Calculated properties

| Formula | Symmetry | System | Theory | Remark | Result |
|---|---|---|---|---|---|
| dissociation of BH₂N(C(CH₃)(NCH₃))(CH₃)* into Me-amd* and BH₂* on Ru(101̄1) | - | Me-amd: N,N'-dimethylacetamidinate | harmonic transition-state theory on rev-vdW-DF2 | this method missed its lab check on barriers; a lower, chelated state may have been missed | log10(k1/s⁻¹), forward step, T = 200 °C 2.2; log10(k1/s⁻¹), forward step, T = 300 °C 4.2; log10(k1/s⁻¹), forward step, T = 400 °C 5.6 |
| amorphous SiO2 with 4.1 OH per nm² | - | etch step (*O)2SiF2 + H(g) → (*O)SiHF2 + *O• (H• breaking the Si-O back bond, from the Si side; once the site has reacted with 1 HF), at a site with one Si that starts bonded to F at 1.57, F at 1.58, O at 1.60 and O at 1.61 Å, whose 1.61 Å bond breaks, 1.45 nm² cell | transition-state theory on HSE06-D3(BJ)//r²SCAN+rVV10 with a ωB97M-V cluster correction | r2SCAN+rVV10 missed its lab check on barriers; a lower path may exist; one patch of a glass that a learned potential made; one site of one small amorphous model; semilocal DFT tends to lower or remove radicals' barriers; the saddle may be that of another motion; the surface is metastable, as it has a lower form | log10 reaction rate (s⁻¹ per free site, from gas, 1 Torr, 25 °C) -44.6; log10 reaction rate (s⁻¹ per free site, from gas, 1 Torr, 250 °C) -23.3; log10 reaction rate (s⁻¹ per free site, from gas, 1 Torr, 600 °C) -12.0 |
| the reaction MoOCl4* → MoOCl3* + Cl* on Si-terminated Mo3Si(110) precovered with 7.4 Cl per nm² | - | 1.35 nm² cell | harmonic transition-state theory on RPBE//rev-vdW-DF2 | the layer rearranges into a higher form than its reference, and a lower one may exist; any barrier to entering the layer is left out; only an estimate, as no saddle converged; may be too fast, as any rise to the separated fragments isn't counted | log10 of the reactive sticking probability at 300 °C, assuming no blocking by the layer -35.4 |
| hafnium dioxide | #29 | Si–Sc defect pair (SiHf–ScHf), charge 0, spin 1/2, about C1 symmetry, nucleus: O with 3 Hf at 2.01 to 2.22 Å, 2.77 Å from the atom with the most spin | DD-PBE0 on HSE06 geometries | a lower, rearranged state exists; the electron may be partly the host's own | ¹⁷O isotropic hyperfine coupling constant -6.47 MHz; ¹⁷O dipolar hyperfine coupling T (A∥ = a_iso + 2T) -5.83 MHz; ¹⁷O quadrupole coupling constant 1.78 MHz; site spin magnetisation (Voronoi-cell integration) 0.032 electrons |
| hydrogen interstitial (H_i) in amorphous In-Si oxide with In:Si = 14:1 | - | 152-atom model no. 2 | r2SCAN | a learned potential made the glass; not checked against measurements; the RPA puts such levels lower in energy | thermodynamic transition level (+1/-1) below EC (most favorable site per charge state, only hydride configurations at q = -1) -1.43 eV |
| rock-salt lead sulphide | - | substitutional I impurity at the S site (IS), μi = μi(pure element) for every species | rev-vdW-DF2 with HSE06 band edges | not checked against measurements | formation energy with the Fermi level at midgap 0.74 eV; favored charge state for the Fermi level at the gap center 1 e |
| a-Si₃N₄ with coverages of 4.3 nm⁻² for F and 4.3 nm⁻² for NH | - | etch step (*N)2(*NH)SiF + HF(g) → (*N)(*NH)SiF2 + *NH (HF breaking the Si-N back bond (to *N)), cleavage of the 1.80 Å bond of the Si initially coordinated by F at 1.59 Å and N at 1.69, 1.80 and 1.84 Å, cell area 1.16 nm² | r²SCAN+rVV10 | a ligand bridges two atoms, which the equation doesn't show; its edge-sharing tetrahedra may be unusually reactive; one patch of a glass that a learned potential made; one site of one small amorphous model; the surface is metastable, as it has a lower form | Si–F distance of the newly created bond at the product geometry 1.63 Å; N–H distance of the newly created bond at the product geometry 1.02 Å |
| zinc-blende CdS | F-43m | Bi on S's site | r2SCAN | this charge state isn't settled | net atomic charge of Bi from Bader analysis, defect charge state +2 0.18 e |